Calculations on Ru incorporated on the Hf sublattice in monoclinic HfO2 (net spin 2 μB at charge 0 and 1 μB at charge -1) with HISS (remark: the host also self-traps holes; such values missed their lab check) yield an emission width at 0 K (hole capture at charge -1) of 0.54 eV. Calculations on Sb incorporated on the N sublattice in β-Si3N4 (P6_3/m, hexagonal) (on the N site with 3 Si neighbours at a mean 1.74 Å, net spin 0 μB at charge -2 and 1 μB at charge -3) with HSE06 hybrid DFT (remark: it has rearranged away from the named sites; one charge is never the lowest (negative U); such values missed their lab check) yield an emission width at 0 K (hole capture at charge -3) of 0.47 eV. Calculations on Mo incorporated on the Si sublattice in 4H-SiC (on the quasi-cubic site of Si, net spin 2 μB at charge 0 and 3 μB at charge -1) with HISS (remark: the spin is unsure; such values missed their lab check) yield an emission width at 0 K (hole capture at charge -1) of 0.41 eV.